Computed values

HSE06 on r2SCAN geometries run on a-InZnO (In:Zn = 1:5), In atom (bonded to 6 O at 2.13 to 2.33 Å), quenched structure 6, no defects (remark: such values missed their lab check, which had only other elements; a learned potential made the glass) finished: ¹¹⁵In nuclear quadrupole coupling constant (C_Q) = -173 MHz
r2SCAN+rVV10 run on α-cristobalite SiO2(101) surface with a single-silanol density of 4.9 nm⁻², reaction O-H* + Ni(iPr-amd)2 → O-Ni(iPr-amd)* + HiPr-amd (first ligand exchange; iPr-amd = N,N'-diisopropylacetamidinato), surface cell area 1.63 nm² (remark: the saddle covers only part of the step) finished: d(H–N) at the TS (bond formed) = 1.03 Å, d(Ni–O) at the TS (bond formed) = 3.21 Å, TS bond length of the O–H bond that is cleaved = 1.97 Å, transition-state interatomic distance of the Ni–N bond broken in the reaction, smaller of two values = 1.94 Å, TS bond length of the longer of the two Ni–N bonds that are cleaved = 1.94 Å, lower bound on the imaginary vibrational wavenumber of the transition state = 664 cm-1